DFT results

Crystal; Symmetry; System; Method; ΔE_hydrolysis (to H2S) [eV per H₂O]
Al4 Cu1 In1 S8; No. 216; anion: S; DFT-r2SCAN; -1.24